DFT results

| Formula | System | Functional | Remark | Vacuum-referenced highest occupied eigenvalue of the slab prior to the step [eV] | Position of the slab's lowest empty level prior to reaction, with the vacuum level set to zero [eV] | Transition-state shift in the cell's outward dipole moment, referenced to the surface before the step [e Å] |
|---|---|---|---|---|---|---|
| a-SiO2 slab carrying 1.4 free OH per nm² of surface | etch step (*O)SiF3 + H2O(g) → *OH + SiF3(OH)(g) (H2O breaking the last Si-O back bond; once the site has reacted with 2 HF), Si site with initial Si-F bond lengths of 1.56, 1.57 and 1.58 Å and Si-O of 1.59 Å, cleavage of the 1.59 Å bond, 1.45 nm² surface cell | r2SCAN+rVV10 | one patch of a glass that a learned potential made; one site of one small amorphous model; the surface is metastable, as it has a lower form | -7.97 | -2.32 | -0.20 |